Simulation summary

crystal  case  functional  Sn–P distance to the 4 nearest P neighbors [Å]  longitudinal force constant ΦL(Sn–P) for the 4 P atoms nearest to Sn [eV/Å²]
cubic AlP  Sn-for-Al substitution, charge state +1  PBEsol  2.50  7.2
zinc-blende InP  Sn-for-In substitution, charge state +1  r²SCAN  2.54  5.9